Relaxed structures from a DFT study of Si2Cl6 adsorbed on Si-terminated C54-TiSi2(111) precovered with 3.7 N(CH3)2 per nm²

They can include metastable forms and reference structures, such as a clean host or a free molecule. Learned potentials proposed many of the starting structures, and made any amorphous part.

A slab (C10Cl6H30N5Si50Ti24), relaxed in rev-vdW-DF2 with the first 30 atoms held:
125
Lattice="11.8869 0 0 -3.2621 11.4608 0 0 0 27.5" pbc="T T F"
Si 0.07 2.651 6
Si 6.014 2.651 6
Si 2.945 6.471 6
Si 8.889 6.471 6
Si -0.123 10.292 6
Si 5.82 10.292 6
Si 3.042 1.896 6.934
Si 8.986 1.896 6.934
Si -0.026 5.716 6.934
Si 5.917 5.716 6.934
Si 2.849 9.536 6.934
Si 8.792 9.536 6.934
Ti 5.072 0.384 7.256
Ti 11.016 0.384 7.256
Ti 2.004 4.204 7.256
Ti 7.947 4.204 7.256
Ti -1.065 8.024 7.256
Ti 4.879 8.024 7.256
Ti -0.968 3.448 8.19
Ti 4.975 3.448 8.19
Ti 1.907 7.269 8.19
Ti 7.85 7.269 8.19
Ti -1.162 11.089 8.19
Ti 4.782 11.089 8.19
Si 1.062 1.936 8.512
Si 7.005 1.936 8.512
Si 3.937 5.757 8.512
Si 9.88 5.757 8.512
Si 0.868 9.577 8.512
Si 6.812 9.577 8.512
Si 4 1.212 9.45
Si 6.856 5.024 9.445
Si 3.797 8.838 9.446
Si 9.929 1.2 9.453
Si 0.916 5.015 9.453
Si -2.151 8.85 9.454
Si 2.924 3.456 9.74
Si 8.866 3.456 9.719
Si -0.143 7.265 9.703
Si 5.798 7.28 9.742
Si 2.735 11.094 9.711
Si 8.663 11.099 9.736
Si -0.225 10.341 10.538
Si -0.05 2.726 10.571
Si 5.905 2.703 10.585
Si 2.84 6.544 10.561
Si 8.763 6.51 10.572
Si 5.701 10.366 10.566
Ti 1.995 1.176 11.126
Ti 7.937 1.198 11.134
Ti 4.865 5.003 11.121
Ti 1.802 8.826 11.094
Ti 7.73 8.806 11.114
Ti -1.079 5.031 11.15
Ti 4.989 0.416 11.875
Ti 7.818 4.193 11.894
Ti -1.162 8.028 11.869
Ti 10.912 0.39 12.003
Ti 1.922 4.194 12.004
Ti 4.773 8.026 12.004
Si 3.998 2.7 12.193
Si 9.874 2.759 12.232
Si 6.843 6.509 12.204
Si 0.874 6.564 12.185
Si -2.255 10.315 12.151
Si 3.739 10.396 12.209
Si 0.313 2.375 12.921
Si 3.184 6.186 12.913
Si 6.064 10.001 12.913
Si 0.063 10.215 12.896
Si 9.125 6.315 13.111
Si 6.277 2.494 13.186
N 1.171 3.439 14.111
N 3.936 7.313 14.114
N 6.907 11.059 14.116
H 2.301 8.668 14.219
H 8.557 0.964 14.322
H -0.414 4.837 14.319
H 2.639 1.933 14.443
H 5.445 5.88 14.534
H 8.385 9.563 14.461
H -0.657 7.409 14.651
C 9.365 0.529 14.923
H 4.808 0.744 14.876
N 6.33 2.19 14.916
C 0.379 4.379 14.923
N 9.342 6.483 14.851
C 3.073 8.238 14.869
C 2.153 2.759 14.979
C 4.901 6.691 15.039
C 7.892 10.391 14.991
H 7.951 3.482 15.227
H 10.006 1.347 15.296
H 2.933 3.476 15.296
H 1.037 5.176 15.311
H 3.682 9.064 15.277
H 8.664 11.116 15.301
H 7.489 5.658 15.371
C -1.447 7.253 15.407
H 5.63 7.446 15.379
C 5.479 1.238 15.596
H 2.582 7.712 15.711
H 8.921 0.005 15.792
C 7.215 2.907 15.809
H -0.085 3.857 15.782
C 8.328 6.185 15.839
H -1.782 8.248 15.755
H 1.652 2.357 15.878
H 4.381 6.275 15.924
H 7.395 9.991 15.896
H 6.076 0.446 16.096
H -0.999 6.729 16.275
H 7.94 7.112 16.313
H 4.859 1.729 16.374
Cl -0.453 10.691 16.446
H 7.764 2.209 16.471
H 6.659 3.609 16.465
H 8.735 5.547 16.649
Cl -0.317 1.552 18.051
Si -0.93 10.625 18.436
Cl 2.745 2.718 18.759
Cl -2.31 9.144 18.769
Si 1.407 1.205 19.112
Cl 0.76 10.253 19.535
Cl 0.969 1.14 21.112

A slab (C10Cl6H30N5Si50Ti24), relaxed in rev-vdW-DF2 with the first 30 atoms held:
125
Lattice="11.8869 0 0 -3.2621 11.4608 0 0 0 27.5" pbc="T T F"
Si 0.07 2.651 6
Si 6.014 2.651 6
Si 2.945 6.471 6
Si 8.889 6.471 6
Si -0.123 10.292 6
Si 5.82 10.292 6
Si 3.042 1.896 6.934
Si 8.986 1.896 6.934
Si -0.026 5.716 6.934
Si 5.917 5.716 6.934
Si 2.849 9.536 6.934
Si 8.792 9.536 6.934
Ti 5.072 0.384 7.256
Ti 11.016 0.384 7.256
Ti 2.004 4.204 7.256
Ti 7.947 4.204 7.256
Ti -1.065 8.024 7.256
Ti 4.879 8.024 7.256
Ti -0.968 3.448 8.19
Ti 4.975 3.448 8.19
Ti 1.907 7.269 8.19
Ti 7.85 7.269 8.19
Ti -1.162 11.089 8.19
Ti 4.782 11.089 8.19
Si 1.062 1.936 8.512
Si 7.005 1.936 8.512
Si 3.937 5.757 8.512
Si 9.88 5.757 8.512
Si 0.868 9.577 8.512
Si 6.812 9.577 8.512
Si 4 1.213 9.45
Si 6.856 5.024 9.446
Si 3.796 8.837 9.445
Si 9.929 1.201 9.453
Si 0.915 5.014 9.454
Si -2.151 8.848 9.454
Si 2.924 3.457 9.743
Si 8.866 3.456 9.722
Si -0.143 7.265 9.705
Si 5.797 7.278 9.74
Si 2.735 11.093 9.71
Si 8.663 11.098 9.734
Si -0.225 10.343 10.534
Si -0.049 2.725 10.573
Si 5.905 2.703 10.588
Si 2.836 6.542 10.562
Si 8.765 6.507 10.575
Si 5.7 10.364 10.561
Ti 1.996 1.176 11.129
Ti 7.939 1.196 11.134
Ti -1.077 5.027 11.149
Ti 4.863 5.004 11.12
Ti 1.802 8.826 11.094
Ti 7.728 8.803 11.109
Ti 4.985 0.413 11.873
Ti 7.819 4.193 11.898
Ti -1.169 8.022 11.872
Ti 10.914 0.389 12.002
Ti 1.922 4.193 12.01
Ti 4.771 8.026 11.999
Si -2.255 10.315 12.142
Si 4.002 2.7 12.202
Si 9.875 2.759 12.236
Si 6.841 6.508 12.201
Si 0.871 6.564 12.194
Si 3.736 10.396 12.206
Si 0.313 2.373 12.925
Si 3.184 6.188 12.916
Si 6.057 10.004 12.904
Si 0.061 10.202 12.89
Si 9.116 6.337 13.127
Si 6.284 2.48 13.187
N 1.16 3.434 14.127
N 3.938 7.321 14.112
N 6.923 11.042 14.106
H 2.297 8.669 14.22
H 8.599 0.968 14.339
H -0.424 4.837 14.319
H 8.376 9.513 14.421
H 2.62 1.924 14.471
H 5.452 5.894 14.532
H 4.772 0.724 14.819
H -0.775 7.506 14.751
C 9.398 0.508 14.932
N 6.329 2.13 14.909
C 0.362 4.375 14.93
N 9.286 6.454 14.875
C 3.075 8.245 14.868
C 2.137 2.755 15.003
C 4.913 6.709 15.034
C 7.897 10.339 14.967
H 10.054 1.305 15.325
H 7.99 3.355 15.276
H 2.92 3.47 15.315
H 1.017 5.171 15.326
H 7.473 5.506 15.319
H 3.683 9.076 15.269
H 8.68 11.044 15.295
H 5.646 7.468 15.358
C -1.541 7.227 15.494
C 5.448 1.183 15.556
H 2.591 7.721 15.715
C 7.221 2.798 15.832
H -0.114 3.854 15.784
C 8.284 6.038 15.831
H 5.683 11.435 15.791
H 1.635 2.357 15.906
H 4.401 6.301 15.928
H -1.933 8.16 15.944
H 7.389 9.929 15.86
H 6.021 0.364 16.041
H 4.834 1.668 16.341
H -1.049 6.65 16.302
H 7.851 6.909 16.366
Cl -0.392 10.562 16.36
H 7.729 2.066 16.49
H 6.679 3.507 16.491
H 8.716 5.362 16.598
Cl -0.158 0.989 18.282
Si -0.446 10.444 18.404
Cl 8.099 9.143 18.655
Cl 0.203 8.591 18.997
Cl 4.023 0.427 19.219
Si -2.64 10.766 19.161
Cl -2.656 10.992 21.196

A slab (C10Cl6H30N5Si50Ti24), relaxed in rev-vdW-DF2 with the first 30 atoms held:
125
Lattice="11.8869 0 0 -3.2621 11.4608 0 0 0 27.5" pbc="T T F"
Si 0.07 2.651 6
Si 6.014 2.651 6
Si 2.945 6.471 6
Si 8.889 6.471 6
Si -0.123 10.292 6
Si 5.82 10.292 6
Si 3.042 1.896 6.934
Si 8.986 1.896 6.934
Si -0.026 5.716 6.934
Si 5.917 5.716 6.934
Si 2.849 9.536 6.934
Si 8.792 9.536 6.934
Ti 5.072 0.384 7.256
Ti 11.016 0.384 7.256
Ti 2.004 4.204 7.256
Ti 7.947 4.204 7.256
Ti -1.065 8.024 7.256
Ti 4.879 8.024 7.256
Ti -0.968 3.448 8.19
Ti 4.975 3.448 8.19
Ti 1.907 7.269 8.19
Ti 7.85 7.269 8.19
Ti -1.162 11.089 8.19
Ti 4.782 11.089 8.19
Si 1.062 1.936 8.512
Si 7.005 1.936 8.512
Si 3.937 5.757 8.512
Si 9.88 5.757 8.512
Si 0.868 9.577 8.512
Si 6.812 9.577 8.512
Si 4 1.213 9.45
Si 6.856 5.025 9.446
Si 3.796 8.837 9.446
Si 9.93 1.201 9.453
Si 0.916 5.014 9.454
Si -2.151 8.849 9.454
Si 2.924 3.457 9.743
Si 8.866 3.456 9.72
Si -0.143 7.265 9.705
Si 5.797 7.279 9.741
Si 2.735 11.093 9.71
Si 8.663 11.099 9.735
Si -0.225 10.343 10.533
Si -0.048 2.726 10.574
Si 5.906 2.704 10.586
Si 2.838 6.542 10.562
Si 8.764 6.509 10.574
Si 5.7 10.364 10.563
Ti 1.997 1.176 11.128
Ti 7.939 1.197 11.135
Ti -1.078 5.029 11.149
Ti 4.864 5.004 11.122
Ti 1.802 8.826 11.095
Ti 7.729 8.804 11.11
Ti 4.987 0.415 11.873
Ti 7.822 4.195 11.895
Ti -1.167 8.024 11.871
Ti 10.915 0.389 12.003
Ti 1.922 4.193 12.01
Ti 4.772 8.028 12.001
Si -2.254 10.315 12.144
Si 4.001 2.701 12.199
Si 9.877 2.759 12.235
Si 6.841 6.509 12.203
Si 0.871 6.563 12.193
Si 3.737 10.397 12.208
Si 0.317 2.371 12.926
Si 3.183 6.19 12.916
Si 6.059 10.007 12.909
Si 0.063 10.205 12.887
Si 9.118 6.334 13.123
Si 6.287 2.485 13.179
N 1.165 3.431 14.127
N 3.935 7.321 14.113
N 6.928 11.043 14.112
H 2.295 8.671 14.22
H 8.613 0.982 14.345
H -0.422 4.83 14.322
H 8.373 9.507 14.426
H 2.628 1.923 14.469
H 5.448 5.893 14.532
H -0.74 7.478 14.725
H 4.807 0.721 14.825
C 9.407 0.513 14.939
N 6.341 2.151 14.903
C 0.366 4.37 14.932
N 9.301 6.463 14.87
C 3.071 8.245 14.869
C 2.146 2.755 15.001
C 4.907 6.706 15.036
C 7.902 10.339 14.97
H 10.068 1.303 15.338
H 7.982 3.407 15.251
H 2.929 3.471 15.309
H 1.019 5.168 15.327
H 7.472 5.558 15.335
H 3.679 9.074 15.273
H 8.693 11.04 15.291
H 5.638 7.464 15.365
C -1.515 7.234 15.471
C 5.474 1.199 15.559
H 2.585 7.719 15.714
C 7.226 2.842 15.816
H -0.107 3.847 15.787
C 8.29 6.088 15.834
H 5.684 11.439 15.793
H 1.647 2.357 15.905
H 4.393 6.295 15.927
H -1.891 8.185 15.893
H 7.398 9.937 15.87
H 6.057 0.396 16.056
H 4.848 1.684 16.336
H -1.036 6.671 16.298
H 7.872 6.98 16.345
Cl -0.214 10.454 16.339
H 7.749 2.126 16.478
H 6.675 3.548 16.471
H 8.71 5.427 16.619
Cl 0.118 0.955 18.291
Si -0.227 10.33 18.383
Cl 8.295 9.118 18.664
Cl 0.384 8.457 18.954
Cl 4.296 0.273 19.183
Si -2.401 10.712 19.165
Cl -2.395 10.936 21.2

A slab (C10Cl6H30N5Si50Ti24), relaxed in rev-vdW-DF2 with the first 30 atoms held:
125
Lattice="11.8869 0 0 -3.2621 11.4608 0 0 0 27.5" pbc="T T F"
Si 0.07 2.651 6
Si 6.014 2.651 6
Si 2.945 6.471 6
Si 8.889 6.471 6
Si -0.123 10.292 6
Si 5.82 10.292 6
Si 3.042 1.896 6.934
Si 8.986 1.896 6.934
Si -0.026 5.716 6.934
Si 5.917 5.716 6.934
Si 2.849 9.536 6.934
Si 8.792 9.536 6.934
Ti 5.072 0.384 7.256
Ti 11.016 0.384 7.256
Ti 2.004 4.204 7.256
Ti 7.947 4.204 7.256
Ti -1.065 8.024 7.256
Ti 4.879 8.024 7.256
Ti -0.968 3.448 8.19
Ti 4.975 3.448 8.19
Ti 1.907 7.269 8.19
Ti 7.85 7.269 8.19
Ti -1.162 11.089 8.19
Ti 4.782 11.089 8.19
Si 1.062 1.936 8.512
Si 7.005 1.936 8.512
Si 3.937 5.757 8.512
Si 9.88 5.757 8.512
Si 0.868 9.577 8.512
Si 6.812 9.577 8.512
Si 3.999 1.213 9.45
Si 6.857 5.025 9.444
Si 3.796 8.839 9.446
Si 9.929 1.2 9.453
Si 0.916 5.014 9.453
Si -2.151 8.85 9.454
Si 2.923 3.457 9.741
Si 8.866 3.456 9.719
Si -0.143 7.265 9.704
Si 5.797 7.28 9.74
Si 2.735 11.094 9.712
Si 8.663 11.099 9.737
Si -0.224 10.343 10.536
Si -0.05 2.727 10.573
Si 5.905 2.702 10.584
Si 2.839 6.545 10.562
Si 8.765 6.511 10.571
Si 5.7 10.365 10.566
Ti 1.995 1.177 11.129
Ti 7.938 1.198 11.134
Ti 4.865 5.002 11.118
Ti 1.802 8.828 11.095
Ti 7.729 8.805 11.114
Ti -1.078 5.031 11.15
Ti 4.99 0.418 11.876
Ti 7.821 4.198 11.891
Ti -1.162 8.029 11.87
Ti 10.911 0.391 12.005
Ti 1.919 4.192 12.007
Ti 4.771 8.026 12.001
Si -2.257 10.316 12.149
Si 3.995 2.7 12.196
Si 9.873 2.76 12.233
Si 6.837 6.509 12.199
Si 0.876 6.564 12.188
Si 3.739 10.398 12.211
Si 0.311 2.375 12.925
Si 3.191 6.175 12.912
Si 6.063 10.002 12.913
Si 0.06 10.219 12.894
Si 9.113 6.334 13.112
Si 6.274 2.508 13.178
N 1.157 3.437 14.126
N 3.946 7.309 14.104
N 6.912 11.052 14.122
H 2.296 8.646 14.207
H 8.58 0.975 14.33
H -0.435 4.83 14.314
H 2.625 1.935 14.475
H 5.459 5.883 14.534
H 8.379 9.543 14.454
H -0.708 7.483 14.641
C 9.371 0.516 14.935
H 4.808 0.762 14.869
N 6.323 2.216 14.909
C 0.36 4.384 14.924
N 9.317 6.51 14.852
C 3.076 8.227 14.856
C 2.137 2.765 15.004
C 4.913 6.696 15.033
C 7.891 10.368 14.991
H 7.953 3.498 15.217
H 10.019 1.316 15.336
H 2.917 3.484 15.315
H 1.013 5.191 15.3
H 3.676 9.062 15.261
H 8.669 11.082 15.315
H 7.481 5.653 15.38
C -1.478 7.285 15.407
H 5.64 7.456 15.366
C 5.495 1.242 15.583
H 2.595 7.698 15.701
C 7.22 2.921 15.8
H -0.101 3.872 15.791
C 8.321 6.178 15.848
H -1.828 8.262 15.797
H 5.643 11.442 15.787
H 1.636 2.367 15.908
H 4.393 6.285 15.921
H 7.388 9.959 15.889
H 6.113 0.443 16.042
H -0.998 6.745 16.247
H 7.932 7.09 16.347
H 4.891 1.705 16.391
H 7.772 2.214 16.45
H 6.673 3.618 16.468
Cl 0.418 9.991 16.486
H 8.746 5.527 16.638
Cl 1.238 6.286 18.316
Cl 3.218 9.855 18.346
Si 1.165 9.863 18.387
Cl -1.61 7.767 19.27
Si 0.435 7.863 19.358
Cl 3.776 0 19.493
Cl 1.043 7.762 21.311
